- yttrium copper selenide Y3CuSe6 in P-1, uniaxial strain ε = +3% along [001]: PET-MAD-S 1.6 (machine-learned potential) average volume per atom 26 A^3/atom
- zinc telluride ZnTe, [110]–[001] shear strain: +3.6%: Stillinger-Weber (force field) E(ε) − E(0) 2.648 meV/atom, tangential stress 0.842 GPa
- Rh5Cu2 in Immm, -2.4% uniaxial strain along [001]: r²SCAN E(ε) − E(0) 7.265 meV/atom, longitudinal stress in uniaxial tension (+) or compression (−) -7.479 GPa
- Sr2CaMgCu4Sb4 in C2/m, -1% biaxial strain parallel to (001): HSE06 calculated energy gap 0.0 eV